ZnCo$_{3}$Sc$_{4}$ (P4/mmm) | r2SCAN meta-GGA | permittivity at 633 nm (ε1) 5.0 | permittivity at 633 nm (ε2) 13
Cu$_{3}$Sr$_{2}$P$_{4}$ (Ibam) | r2SCAN meta-GGA | permittivity at 633 nm (ε1) 11 | permittivity at 633 nm (ε2) 8.5
AlTa4S8 (P63/mmc) | r2SCAN meta-GGA | permittivity at 633 nm (ε1) 10 | permittivity at 633 nm (ε2) 1.7
Y6FeAl2 (P-62m) | r2SCAN meta-GGA | permittivity at 633 nm (ε1) -1.5 | permittivity at 633 nm (ε2) 12
Nb5W (Cmmm) | r2SCAN meta-GGA | permittivity at 633 nm (ε1) -2.2 | permittivity at 633 nm (ε2) 22
HfZrPd2Cu2Ga2 (P-4m2) | r2SCAN meta-GGA | permittivity at 633 nm (ε1) 0.67 | permittivity at 633 nm (ε2) 18
Al$_{2}$Zr$_{6}$P (P$\bar{6}$2m) | r2SCAN meta-GGA | permittivity at 633 nm (ε1) -4.6 | permittivity at 633 nm (ε2) 19
SnIn$_{2}$Zn$_{2}$ (P2/m) | r2SCAN meta-GGA | permittivity at 633 nm (ε1) -40 | permittivity at 633 nm (ε2) 21
SnAl$_{2}$Ni$_{9}$ (P4/mmm) | r2SCAN meta-GGA | permittivity at 633 nm (ε1) -13 | permittivity at 633 nm (ε2) 24
HfNiGe (Pnma) | r2SCAN meta-GGA | permittivity at 633 nm (ε1) 4.4 | permittivity at 633 nm (ε2) 22
Al$_{2}$AuPdSr (P4/nmm) | r2SCAN meta-GGA | permittivity at 633 nm (ε1) -14 | permittivity at 633 nm (ε2) 12
Mg4Ag3Zn2 (C2/m) | r2SCAN meta-GGA | permittivity at 633 nm (ε1) -23 | permittivity at 633 nm (ε2) 22